First-principles data

We ran vdW-DF on AgIn2Sn2 [Fmm2, orthorhombic] and found that its density of states within about 0.4 eV of the Fermi level is 0.493 states/eV per atom. When Ta2W2Ru [Fmmm] is calculated with GGA-PBEsol, the density of states within about 0.4 eV of the Fermi level is 0.702 states/eV per atom. We ran LDA on Ta2ZnAl [Amm2, orthorhombic] and found that its density of states within about 0.4 eV of the Fermi level is 0.482 states/eV per atom. We ran rev-vdW-DF2 on Hf6Sc2In [Immm] and found that its density of states within about 0.4 eV of the Fermi level is 1.133 states/eV per atom. When Sc3Ag2Ir [P-3m1, trigonal] is calculated with WC, the density of states within about 0.4 eV of the Fermi level is 0.720 states/eV per atom. When MgLaY [I4mm, tetragonal] is calculated with HSE06, the density of states within about 0.4 eV of the Fermi level is 0.989 states/eV per atom and the energy of mixing from MgLa2 and MgY2 in the P4/mmm structure is 3.574 meV/atom. We ran r²SCAN on AlB2-type YB2 [P6/mmm, hexagonal] and found that its density of states within about 0.4 eV of the Fermi level is 0.298 states/eV per atom. We ran r2SCAN+D3(BJ) on ordered NbSi0.75Ge0.25Se [I-42m, tetragonal] and found that its density of states within about 0.4 eV of the Fermi level is 0.410 states/eV per atom and its highest zone-centre vibration of the computed cell is 485.9 cm⁻¹. When Cd2SnSe2Te [C2/m, monoclinic] is calculated with GGA-PBEsol (remark: doubtful: it relaxed to a cell whose proportions differ from the given one's by over 8%), the density of states within about 0.4 eV of the Fermi level is 0.183 states/eV per atom and the highest zone-centre vibration of the computed cell is 151.9 cm⁻¹. When V4NiZn [P4/mmm, tetragonal] is calculated with HSEsol, the density of states within about 0.4 eV of the Fermi level is 0.608 states/eV per atom. When Ta2Nb2W4BC3 [Cm, monoclinic] is calculated with GGA-PBEsol, the density of states within about 0.4 eV of the Fermi level is 0.369 states/eV per atom, the shear modulus (Hill average) is 162.0 GPa, the Young's modulus (Hill average) is 407.9 GPa, the highest zone-centre vibration of the computed cell is 751.2 cm⁻¹, the energy of mixing from TaNbW2C2 and TaNbW2B2 in the Pm structure is -25.64 meV/atom and the Poisson's ratio (Hill average) is 0.259. When SrRh2Sb2 [P3221, trigonal] is calculated with r²SCAN, the density of states within about 0.4 eV of the Fermi level is 0.335 states/eV per atom.